Computed values

unpassivated Ru(0001) surface, reaction Me* → CH2* + H* (ligand's decomposition on a metal; following CH4 → Me* + H), A = 1.01 nm² per surface cell / RPBE//r2SCAN+rVV10 / forward activation energy: 0.48 eV / reverse activation energy: 0.57 eV
gas-phase ion-pair dissociation e⁻ + HCNH → HNC⁺ + H⁻ + e⁻, parent molecule: iminomethyl radical / PBE0-D3(BJ)//ωB97X-D3(BJ) (remark: not checked against measurements) / 0 K thermochemical limit for the reaction: 12.94 eV
single Sc adatom on a free-standing pristine 1T-TiS2 monolayer / r2SCAN+rVV10 (remark: this method missed its lab check) / adsorption energy at the most stable site, relative to the isolated atom (positive = bound): 6.17 eV / relative energy of the permeation transition state (reference: isolated atom): -3.40 eV / most favourable site energy per Sc atom relative to bulk Sc: -1.98 eV / transition-state energy of through-layer migration, bulk scandium as reference: 0.79 eV
non-crystalline Si3N4 with 4.3 surface NH2 and 4.3 surface NH per square nanometer, reaction NH2* + FC6H4NH2 → C6H5FN* + NH3, A = 1.16 nm² per cell / optB88-vdW//r2SCAN+rVV10 (remark: r2SCAN+rVV10 missed its lab check on barriers; its edge-sharing tetrahedra may be unusually reactive; one patch of a glass that a learned potential made; the adsorbed and transition states count from slightly different forms of the surface; the slab has a lower form) / reaction barrier from the adsorbed state: 1.76 eV
trisilylamine adsorbed on 4H-SiC(0001), with one OH on each top Si atom, non-dissociative adsorption, θ = 1.02 nm⁻² / r2SCAN+rVV10 (remark: an idealized termination) / E_def(surface): 0.01 eV / deformation energy of the adsorbate: 0.07 eV / adsorbate-surface interaction energy E_int at the adsorbed geometry: -0.55 eV / E_ads,nl (nonlocal dispersion part of the adsorption energy): -0.36 eV
diamond cubic Si, substitutional boron atom paired with an iron interstitial defect, charge 0, spin 3/2, about C3v symmetry, nucleus: Si with 4 Si at 2.35 to 2.36 Å, 4.62 Å from the atom with the most spin, mean of 3 alike / PBEsol on HSE06 geometries / spin density integrated over the atom's Voronoi cell: 0.013 electrons
reaction of F⁻(aq) with the low-k SiOCH model cluster Si(OSiH3)2(CH3)-OSiH3 that breaks the Si–O bond, 3 extra explicit H2O, [etchant] = 1 M, associative pathway / ωB97M-V/C-PCM//B3LYP-D4 (remark: this method missed its lab check) / free energy of activation ΔG_act (25 °C, max. rise from reactants or any prior minimum): 79.6 kJ mol⁻¹ / common logarithm of the transition-state theory (TST) rate per bond per second in 1 molar etchant at 25 °C: -1.2
atomic C adsorbed on N-terminated ε-TaN(10-11) / r2SCAN+rVV10//rev-vdW-DF2 (remark: the same calculation in rev-vdW-DF2 missed its lab check) / formation energy with CH4(g) and H2(g) as reference states: 1.89 eV